V2MoRu [Fm-3m]
functional: PET-OMat-S (machine-learned potential)
remark: without LO-TO splitting
highest zone-center phonon: 243 cm⁻¹

CdMg2SeTe2 [C222], on the lattice of CdMg2STe2
functional: SevenNet-l3i5 (machine-learned potential)
remark: without LO-TO splitting
highest zone-center phonon: 283 cm⁻¹